Calculated properties

hydroxylated w-ZnO(10$\bar{1}$0), 3.0 OH_t + 3.0 OH_b + 3.0 H$_2$O per nm², In atom (in C2H6In; bonded to 2 C, and to 2 O of the surface) of the adsorbed product of the step O-H* + InMe3 → O-InMe2* + CH4, adsorption density 0.75 nm⁻² by r²SCAN ΔSCF on r²SCAN+rVV10 geometries (remark: its lab check passed, but had no case like this; its calibration, in a metal, may not carry over; the product may have lower forms) => In 3d5/2 core ionization energy (relative to the vacuum level of the surface with no adsorbate, calibrated using one experimental peak) 449.40 eV